## CuCoO(AsO4) (C2/c)
DFT (r2SCAN) results
volumetric mass density: 5.47 g/cm^3
formation energy ΔE_cp relative to the most competing phases: 69 meV per atom
atomisation energy per atom: 4.33 eV/atom

## Mg3NbB6 (R3m, #160)
DFT (r2SCAN) results
volumetric mass density: 3.60 g/cm^3
atomisation energy per atom: 5.22 eV/atom
Fermi-level density of states: 0.22 per eV per atom

## K3Pt5Au (Imma)
DFT (r2SCAN) results
volumetric mass density: 12.00 g/cm^3
formation energy ΔE_cp relative to the most competing phases: 6 meV per atom
atomisation energy per atom: 4.12 eV/atom
Fermi-level density of states: 0.38 per eV per atom

## LaWN3 (R-3c, #167), without spin polarization
DFT (r2SCAN) results
volumetric mass density: 9.56 g/cm^3
atomisation energy per atom: 6.43 eV/atom
Fermi-level density of states: 0.12 per eV per atom

## Fe2WGa (Fm-3m, #225)
DFT (r2SCAN) results
volumetric mass density: 11.79 g/cm^3
formation energy ΔE_cp relative to the most competing phases: 119 meV per atom
atomisation energy per atom: 5.01 eV/atom
Fermi-level density of states: 0.40 per eV per atom

## orthorhombic ZnGeN2
DFT (r2SCAN) results
volumetric mass density: 6.07 g/cm^3
formation energy ΔE_cp relative to the most competing phases: -229 meV per atom
atomisation energy per atom: 4.07 eV/atom

## WSeS (R3m, #160)
DFT (PBE) results
volumetric mass density: 7.19 g/cm^3
formation energy ΔE_cp relative to the most competing phases: 8 meV per atom
atomisation energy per atom: 5.38 eV/atom

## ThCoB4 (P4/mmm, #123)
DFT (r2SCAN) results
volumetric mass density: 8.79 g/cm^3
atomisation energy per atom: 6.53 eV/atom
Fermi-level density of states: 0.309 per eV per atom

## CuNi7Mn2O10 (C2/m, #12)
r2SCAN+U results
volumetric mass density: 6.48 g/cm^3

## MgNiPtO4 (Imma)
r2SCAN+U results
volumetric mass density: 7.36 g/cm^3

## Gd2Fe9Al8 (R-3m, #166)
DFT (r2SCAN) results
volumetric mass density: 6.14 g/cm^3
formation energy ΔE_cp relative to the most competing phases: 12 meV per atom
atomisation energy per atom: 4.46 eV/atom
Fermi-level density of states: 0.39 per eV per atom

## Na10Ba2O7 (Cm, #8)
DFT (r2SCAN) results
volumetric mass density: 3.29 g/cm^3
formation energy ΔE_cp relative to the most competing phases: 48 meV per atom
atomisation energy per atom: 3.43 eV/atom

## α-SnO
r2SCAN+rVV10 results
volumetric mass density: 6.52 g/cm^3
atomisation energy per atom: 4.58 eV/atom
Fermi-level density of states: 0.018 per eV per atom
observed: density = 6.45 g/cm³ (given as specific gravity), cohesive energy = 837.1 kJ/mol (standard enthalpy of atomisation at 298 K)

## LiH2AsO4 (P42cm, #101)
r2SCAN+rVV10 results
volumetric mass density: 2.91 g/cm^3
formation energy ΔE_cp relative to the most competing phases: 54 meV per atom
atomisation energy per atom: 4.05 eV/atom

## Na2MnO2 (Cccm, #66)
DFT (r2SCAN) results
volumetric mass density: 3.28 g/cm^3
formation energy ΔE_cp relative to the most competing phases: 116 meV per atom
atomisation energy per atom: 3.80 eV/atom

## Ca4NiO5 (Immm, #71)
r2SCAN+U results
volumetric mass density: 3.86 g/cm^3
formation energy ΔE_cp relative to the most competing phases: 70 meV per atom